Calculated properties

compound & space group & theory & net moment [μB per atom] \\
\hline
NiIn16Sn16O55 & P-43m & r2SCAN meta-GGA & 0.00 \\
Na2P3H & P-1 & r2SCAN meta-GGA & 0.00 \\